Calculated properties

Q: What does PBEsol give for Ti<sub>2</sub>NbGa<sub>2</sub> in #127?
A: The calculated E<sub>g</sub> is 0.00 eV.

Q: What does PBEsol+D3(BJ) give for CsHgN<sub>3</sub>O<sub>6</sub> in #146 (ε<sub>biax</sub> = -1.5% in the (0001) plane)?
A: The calculated E<sub>g</sub> is 1.06 eV.